{"formula": "MoWAu10", "sg": "C2/m", "xc": "DFT-PBEsol", "energy of mixing from WAu5 and MoAu5 in the Cmmm structure [meV/atom]": -0.724, "Poisson's ratio (Hill average)": 0.398, "longitudinal speed of sound in a polycrystal [km/s]": 3.570, "transverse speed of sound in a polycrystal [km/s]": 1.471, "elastic Debye temperature [K]": 193.4}
{"formula": "Ta3Nb5Au2", "sg": "Amm2, #38", "case": "at 8 GPa", "xc": "DFT-PBEsol", "volume [Å³/atom]": 16.7}
{"formula": "Ag2HgGeSe4", "sg": "I-4, #82", "xc": "MACE-MPA-0 (machine-learned potential)", "lowest optical phonon at the zone centre (negative if imaginary) [cm⁻¹]": 16.71}
{"formula": "Ge13C", "sg": "I-4m2, #119", "case": "(001) in-plane biaxial strain of +1%", "xc": "DFT-r2SCAN", "volume [Å³/atom]": 21.4}